The Sc–vacancy complex (Sc_Hf–V_O) in ferroelectric orthorhombic hafnium(IV) oxide (charge +2, spin 1/2, on the O site with 3 Hf at a mean 2.10 Å, about C1 symmetry, nucleus: O with 4 Hf at 2.14 to 2.21 Å, 2.69 Å from the atom with the most spin) was studied in hybrid DFT (HSE06) (remark: the electron may be partly the host's own), where its isotropic ¹⁷O HFCC equals -2.75 MHz, its anisotropic ¹⁷O hyperfine coupling constant b (A∥ = a + 2b) equals -4.06 MHz, its ¹⁷O CQ equals -1.78 MHz, its EFG asymmetry parameter η equals 0.34, its Voronoi atomic spin population ρ equals 0.020 electrons and its local s-channel spin population (PAW-sphere projection) equals 0.001 electrons.